compound; space group; method; remark; result
cubic Sc₃TlC; Pm3̄m; r²SCAN + spin-orbit coupling; The undoped crystal's own electrons and holes change the coefficient by 10 μV/K or more up to 10²⁰ per cm³ at 300 K, up to 10²⁰ at 600 K and up to 10²¹ at 900 K, and the second set's often at heavier doping and lower temperature too. Those values, of which some even have their sign reversed, hang on the overlap, and on giving electrons and holes the same relaxation time. r2SCAN can close a real gap. HSE06 gives these bands no gap; "thermopower S (undoped, T = 300 K) -33 μV K⁻¹; thermopower S (undoped, T = 600 K) -1 μV K⁻¹; thermopower S (undoped, T = 900 K) 7 μV K⁻¹"
monoclinic Ag₂BiScS₄; P2/m; r²SCAN + spin-orbit coupling; The undoped crystal's own electrons and holes change the coefficient by 10 μV/K or more up to 10¹⁸ per cm³ at 900 K, and the second set's often at heavier doping and lower temperature too. Those values hang on the gap, and on giving electrons and holes the same relaxation time. r2SCAN usually makes a gap too narrow. HSE06 gives these bands a gap of 1.15 eV; "thermopower S (undoped, T = 600 K) 204 μV K⁻¹; thermopower S (undoped, T = 900 K) 191 μV K⁻¹"